1. F2 Mn2 O1 S2 Sr2 [I4/mmm]: SevenNet-l3i5 (machine-learned potential) V/N 18 Å³/atom